Computed values

| formula | symmetry | system | theory | remark | result |
|---|---|---|---|---|---|
| hexagonal GaN | - | Si in an interstitial position (Si(i)), q = +4, defect density 1×10²⁰ cm⁻³, RTA at 300 K, without phonon-carrier scattering | PBEsol (partly with r2SCAN force constants) + T-matrix and Boltzmann transport | the same calculation in r2SCAN missed its lab check on dopants that give free carriers; the defect's scattering is probably a little low | 50% accumulation frequency of the lattice thermal conductivity 1.5 THz; MFP below which phonons contribute 50% of the lattice thermal conductivity 1500 nm |
| MgO | Fm-3m | vacancy on O's site, neutral, 1e20 defects/cm³, 300 K, relaxation-time approximation | HSE06 (partly with r2SCAN force constants) + T-matrix and Boltzmann transport | the same calculation in r2SCAN missed its lab check; the change in the bonds probably reaches beyond the atoms calculated; a lower structure may have been missed; this charge state may not be the stable one | 50% accumulation frequency of the lattice thermal conductivity 6.2 THz; MFP below which phonons contribute 50% of the lattice thermal conductivity 41 nm |
| cubic ZnTe | - | relaxation time approximation (RTA), T = 300 K | HSE06 (partly with r2SCAN force constants) + Boltzmann transport (3- and 4-phonon and isotope scattering) | - | 10% accumulation frequency of the lattice thermal conductivity 0.53 THz; 50% accumulation frequency of the lattice thermal conductivity 0.98 THz; 90% accumulation frequency of the lattice thermal conductivity 2.4 THz |
| monoclinic HfO2 | P2_1/c | Fe incorporated on the Hf sublattice (FeHf), charge state -1, 5 unpaired electrons, free-carrier scattering neglected, defect concentration 1 × 10²⁰ cm⁻³, T = 300 K, RTA | PBEsol (partly with r2SCAN force constants) + T-matrix and Boltzmann transport | the same calculation in r2SCAN missed its lab check on dopants that give free carriers; the defect's scattering is probably a little low; leaves out scattering by the defect's spin or reorientation; the host's anharmonic force constants fit less well than usual | 50% accumulation frequency of the lattice thermal conductivity 2.2 THz; MFP below which phonons contribute 50% of the lattice thermal conductivity 38 nm |
| zinc blende GaAs | - | B in an interstitial position (B(i)), q = +1, defect density 1×10²⁰ cm⁻³, RTA at 300 K, without phonon-carrier scattering | PBEsol (partly with r2SCAN force constants) + T-matrix and Boltzmann transport | the same calculation in r2SCAN missed its lab check on dopants that give free carriers; the defect's scattering is probably a little low; from a small supercell, whose images affect the defect strongly | 50% accumulation frequency of the lattice thermal conductivity 1.1 THz; MFP below which phonons contribute 50% of the lattice thermal conductivity 350 nm |
| bixbyite In2O3 | Ia-3 | N on O's site, charge +3, 2 unpaired electrons, N relaxed off the site, no free-carrier scattering, 1e20 defects/cm³, 300 K, relaxation-time approximation | r2SCAN + T-matrix and Boltzmann transport | this method missed its lab check on dopants that give free carriers; the defect's scattering is probably a little low; leaves out scattering by the defect's spin or reorientation; rough, as an atom is too loosely held to be harmonic | 50% accumulation frequency of the lattice thermal conductivity 1.3 THz; MFP below which phonons contribute 50% of the lattice thermal conductivity 93 nm |
| 4H-SiC | P63mc | Zn on Si's site, 4H polytype, hexagonal (h) Si site, charge -2, no free-carrier scattering, 1e20 defects/cm³, 300 K, relaxation-time approximation | HSE06 (partly with r2SCAN force constants) + T-matrix and Boltzmann transport | the same calculation in r2SCAN missed its lab check on dopants that give free carriers; the defect's scattering is probably a little low; from a small supercell, whose images affect the defect strongly | 50% accumulation frequency of the lattice thermal conductivity 2.6 THz; MFP below which phonons contribute 50% of the lattice thermal conductivity 1900 nm |
| cubic diamond (C) | - | relaxation time approximation (RTA), T = 300 K | PBEsol (partly with r2SCAN force constants) + Boltzmann transport (3- and 4-phonon and isotope scattering) | - | 10% accumulation frequency of the lattice thermal conductivity 3.0 THz; 50% accumulation frequency of the lattice thermal conductivity 13 THz; 90% accumulation frequency of the lattice thermal conductivity 23 THz |
| rutile SnO2 | - | Sc incorporated on the Sn sublattice (ScSn), q = -1, defect density 1×10²⁰ cm⁻³, RTA at 300 K, without phonon-carrier scattering | r2SCAN + T-matrix and Boltzmann transport | this method missed its lab check on dopants that give free carriers; the defect's scattering is probably a little low | 50% accumulation frequency of the lattice thermal conductivity 2.8 THz; MFP below which phonons contribute 50% of the lattice thermal conductivity 81 nm |
| zinc indium gallium oxide (ZnInGaO4) | R3m | Co incorporated on the Ga sublattice (CoGa), RTA solution at 300 K, ordered approximant, uncharged defects at 1 x 10^20/cm3, 2 unpaired e⁻ per defect | PBEsol (partly with r2SCAN force constants) + T-matrix and Boltzmann transport | the same calculation in r2SCAN missed its lab check; leaves out scattering by the defect's spin or reorientation; the real, disordered material conducts heat much less well | 50% accumulation frequency of the lattice thermal conductivity 1.7 THz; MFP below which phonons contribute 50% of the lattice thermal conductivity 170 nm |
| α-Ga2O3 | - | In incorporated on the Ga sublattice (InGa), charge state 0, defect concentration 1×10²⁰ cm⁻³, T = 300 K, within the RTA | r2SCAN + T-matrix and Boltzmann transport | this method missed its lab check | 50% accumulation frequency of the lattice thermal conductivity 2.5 THz; MFP below which phonons contribute 50% of the lattice thermal conductivity 66 nm |
| B3 AlP | - | vacancy on the Al sublattice, q = -3, defect density 1×10²⁰ cm⁻³, RTA at 300 K, without phonon-carrier scattering | r2SCAN + T-matrix and Boltzmann transport | this method missed its lab check on dopants that give free carriers; the defect's scattering is probably a little low; the change in the bonds probably reaches beyond the atoms calculated; a lower structure may have been missed; this charge state may not be the stable one | 50% accumulation frequency of the lattice thermal conductivity 2.1 THz; MFP below which phonons contribute 50% of the lattice thermal conductivity 290 nm |
| zinc blende InP | - | Sb incorporated on the P sublattice (SbP), charge state 0, defect concentration 1×10²⁰ cm⁻³, T = 300 K, within the RTA | r2SCAN + T-matrix and Boltzmann transport | this method missed its lab check | 50% accumulation frequency of the lattice thermal conductivity 1.2 THz; MFP below which phonons contribute 50% of the lattice thermal conductivity 260 nm |
| wurtzite AlN | P6_3mc | Si in an interstitial position (Si(i)), q = +4, defect density 1×10²⁰ cm⁻³, RTA at 300 K, without phonon-carrier scattering | HSE06 (partly with r2SCAN force constants) + T-matrix and Boltzmann transport | the same calculation in r2SCAN missed its lab check on dopants that give free carriers; the defect's scattering is probably a little low; rough, as an atom is too loosely held to be harmonic | 50% accumulation frequency of the lattice thermal conductivity 3.3 THz; MFP below which phonons contribute 50% of the lattice thermal conductivity 310 nm |
| wurtzite BeO | - | Cr incorporated on the Be sublattice (CrBe), charge state -1, 5 unpaired electrons, free-carrier scattering neglected, defect concentration 1 × 10²⁰ cm⁻³, T = 300 K, RTA | HSE06 (partly with r2SCAN force constants) + T-matrix and Boltzmann transport | the same calculation in r2SCAN missed its lab check on dopants that give free carriers; the defect's scattering is probably a little low; leaves out scattering by the defect's spin or reorientation | 50% accumulation frequency of the lattice thermal conductivity 9.4 THz; MFP below which phonons contribute 50% of the lattice thermal conductivity 44 nm |
| zinc blende AlAs | - | Hf incorporated on the Al sublattice (HfAl), q = +1, defect density 1×10²⁰ cm⁻³, RTA at 300 K, without phonon-carrier scattering | r2SCAN + T-matrix and Boltzmann transport | this method missed its lab check on dopants that give free carriers; the defect's scattering is probably a little low | 50% accumulation frequency of the lattice thermal conductivity 2.5 THz; MFP below which phonons contribute 50% of the lattice thermal conductivity 82 nm |